DFT results

## OH-terminated α-cristobalite SiO2(101) with 4.9 single Si-OH groups per nm², band of the O-H stretch of OH bonded to Si (one mode per cell) at the reacting site after the step Mg-O-H* + HfCl4 → Mg-O-HfCl3* + HCl (earlier: MgCp2 binds at O-H and loses Cp as CpH, then H2O replaces the grafted group's Cp with OH, releasing CpH), 1.6 nm² cell
rev-vdW-DF2 results
remark: not checked against measurements; the product may have lower forms
IIR per cell (E ⊥ surface): 38 km/mol